Simulation summary

Crystal	Symmetry	Method	Remark	Mixing energy relative to LaVO$_{4}$ and LuVO$_{4}$ in the I41/amd structure [meV/atom]
LaLuV2O8	I-4m2	DFT-LDA	doubtful: it includes the strain energy of another functional's geometry	29.67